Calculated properties

Crystal & Space group & Case & Functional & Remark & Result \\
\hline
a-InGaZnO$_{4}$ obtained at a quenching rate of 3 K ps⁻¹ & - & Zn atom (bonded to 4 O at 1.92 to 2.04 Å), pristine, quenched model 6 & LAK on r2SCAN geometries & such values missed their lab check; a learned potential made the glass & ⁶⁷Zn quadrupole coupling C_Q (eQV_zz/h) 17.2 MHz \\
Ti diffusion along the coincidence interface of Mo(110) with Si-terminated 3C-SiC(111) & - & periodic interface cell with 6:5 surface cells, 19.5° between the lattices, SiC strain 2.3% × 0.2% & PBEsol & the same calculation in r2SCAN missed its lab check; an idealized interface & relative energy of substitutional Ti, referenced to the most stable Ti state there 0.00 eV; energy penalty for Ti as an interstitial or interstitialcy relative to its most stable state there 1.99 eV \\
HfZrO4 & Pc & Mg on Hf's site next to Si on Hf's site, polar orthorhombic phase, Hf and Zr in alternate (001) planes, charge -1, spin 1/2, about C1 symmetry, nucleus: O with 1 Si at 1.60 Å and 1 Zr at 2.20 Å, 2.72 Å from the atom with the most spin & PBEsol on HSE06 geometries & this charge is never the stable one & isotropic part of the ¹⁷O hyperfine tensor -7.36 MHz; uniaxial hyperfine constant b of the oxygen-17 nucleus (A∥ = a + 2b) -10.5 MHz; e²qQ/h for ¹⁷O -3.78 MHz; spin density integrated over the atom's Voronoi cell 0.064 electrons \\
reaction TiI4(g) + 4 SiH2Cl2(g) → TiSi2(s) + 2 SiI2(g) + 8 HCl(g), per TiI4 consumed & - & - & CCSD(T) with measured sublimation enthalpies and rev-vdW-DF2's formation energy of the solid & - & 298 K reaction enthalpy 8.36 eV \\
amorphous oxide with a metal composition of In:Ga:Zn = 1:1:4 & - & Zn atom (neighbours O at 2.07, 2.10, 2.13 and 2.27 Å; H at 1.67 Å; nearest metal In at 2.80 Å; 1.67 Å from the defect) at an O vacancy with one H 4.2 Å away (charge -1; as H on metal; the missing O was bonded to 1 In and 3 Zn; the metals nearest to the vacant site are Ga at 1.5 Å, In at 1.8 Å, Zn at 2.5 Å, Zn at 2.6 Å and Zn at 3.3 Å) & r2SCAN & such values missed their lab check; a learned potential made the glass; metals trap two of the electrons, and in HSE06 such forms are almost never as stable as charge +1 & ⁶⁷Zn quadrupole coupling C_Q (eQV_zz/h) -16.9 MHz; quadrupole asymmetry parameter η 0.77 \\
amorphous In-Zn oxide (In:Zn = 1:5) & - & O atom (neighbours Zn at 1.92 Å (which has 4 O), Zn at 1.99 Å (5 O), Zn at 2.09 Å (5 O), Zn at 2.12 Å (5 O)), defect-free, quenched sample 1, 1 eV broadening, energy scale calibrated to ZnO's measured peak & r2SCAN with half a core hole & such values missed their lab check; a learned potential made the glass & photon energy at which the O K-edge absorption cross section first reaches 0.25 Mb 532.22 eV; O K-edge XAS intensity-weighted average energy (IWAE, 528–548 eV) 538.58 eV; O K-edge XAS peak position (1st of 3 peaks) 534.3 eV; absorption peak position E$_{peak}$ at the O K edge (peak 2 of 3) 536.1 eV; photon energy at the 3rd of 3 O K-edge absorption maxima 543.1 eV \\
SnSSe-on-ZrSe$_{2}$ bilayer, with the SnSSe layer ordered Se-Sn-S upward, going from AbC AcB to AbC BaC stacking by sliding & - & stacking notation starts at the bottom, capitals mark anions, common in-plane lattice imposed on the layers & r2SCAN+rVV10 & not checked against measurements & E$_{b}$ in AbC AcB stacking 17.07 meV Å⁻²; barrier height for sliding out of AbC AcB stacking 22.42 meV per unit cell; energy barrier per unit area for interlayer sliding away from AbC AcB stacking 1.829 meV Å⁻²; barrier height for sliding out of AbC BaC stacking 7.40 meV per unit cell; interlayer shear strength τ$_{s}$ out of AbC AcB stacking 377 MPa \\
amorphous Ga-Zn oxide (Ga:Zn = 5:1) & - & Ga atom (bonded to 5 O; 3.30 Å from the defect) at an O vacancy holding one H (charge +1; as H on metal; the missing O was bonded to 3 Ga; nearest metals Ga at 1.7 Å, Ga at 2.3 Å, Ga at 2.5 Å, Ga at 2.9 Å and Ga at 3.3 Å) & r2SCAN & not checked against measurements; a learned potential made the glass; without the cell's charged background, about 0.2 eV higher per unit of positive charge; with the core hole its sign may differ & initial-state ΔBE(Ga 1s) vs. the Ga mean in the defect-free film 0.09 eV; initial-state gallium 1s core-electron binding energy minus that of the same atom without the defect 0.03 eV \\